First-principles data

compound	space group	case	theory	r_min(N–P), charge state q = +2 [Å]	r_min(N–P), charge state q = +1 [Å]	r_min(N–P), charge state q = 0 [Å]	r_min(N–P), charge state q = -1 [Å]
GaAl3P4	P-43m	interstitial N, an ordered alloy	DD-RSH-CAM	1.64	1.60	1.65	1.70